Calculated properties

We ran DFT-PBEsol on AuNNb<sub>3</sub> (#221) and found that its Drude plasma energy (mean over directions) is 4.700 eV, its resistivity times mean free path, ρλ (mean over directions) is 8.419 10⁻¹⁶ Ω m², its Poisson's ratio (Hill average) is 0.320, its longitudinal speed of sound in a polycrystal is 5.819 km/s, its transverse speed of sound in a polycrystal is 2.995 km/s and its elastic Debye temperature is 405.4 K.
When GeMg<sub>4</sub>O<sub>8</sub>Zn<sub>2</sub> (#139) is calculated with DFT-r2SCAN, the formation energy is -2.39 eV/atom.
When GeO<sub>4</sub>Sr<sub>2</sub> (#139) (+2% biaxial strain in the (001) plane, other dimensions held) is calculated with DFT-r2SCAN, the energy relative to the unstrained cell is 9.050 meV/atom and the mean in-plane stress, positive in tension is 5.281 GPa.
We ran MACE-MPA-0 (machine-learned potential) on BiIn<sub>4</sub>Sb<sub>3</sub> (#215) (+2.4% uniaxial strain along [001]) and found that its lowest optical phonon at the zone centre (negative if imaginary) is 37.23 cm⁻¹.